Calculated properties

Compound & Case & Theory & Remark & Result \\
\hline
the reaction ScCp3* → ScCp2* + (Cp)* on Al/Sc-terminated Al3Sc(111) precovered with 2.5 (Cp) per nm² & 2.03 nm² cell & RPBE//rev-vdW-DF2 & the surface itself rearranges; an adsorbed state may be short-lived; only an estimate, as no saddle converged; the reactant is unbound in this method, so this means little & activation energy from the adsorbed reactant 0.96 eV \\
amorphous multicomponent oxide with In, Ga and Zn cations in a mole ratio of 1:4:1 & O atom (bonded to 1 In and 2 Ga; 3.75 Å from the defect) at interstitial H (charge -1; as H on metal; nearest metals Zn at 1.7 Å, Zn at 1.7 Å, Ga at 2.6 Å, Ga at 3.1 Å and In at 3.3 Å) & r2SCAN & not checked against measurements; a learned potential made the glass; usually not the lowest form at this charge; without the cell's charged background, about 0.2 eV higher per unit of positive charge; with the core hole its sign may differ & initial-state O 1s core-level shift (CLS) from the mean O binding energy in the defect-free film 0.13 eV; change in the atom's initial-state O 1s binding energy on introducing the defect 0.03 eV \\
regular Si atom (as a self-trapping site) near the interface of HfO2/SiO2 on Si0.75Ge0.25(001) strained to Si & 2.4 Å into the amorphous SiO2 from interface 1, the upper (001) face of Si0.75Ge0.25 against SiO2, at a site bonded to 4 O & HSE06 & one site in one model; shallow levels aren't counted & stable charge state q for E_F anywhere in the Si0.75Ge0.25 band gap 0.00 e \\
AsH3 adsorbed on bare monoclinic HfO2(001) & coverage 0.95 per nm², intact & HSE06-D3//r2SCAN+rVV10 & not checked against measurements; the surface is metastable, as it has a lower form & adsorption energy (negative if bound) -0.92 eV \\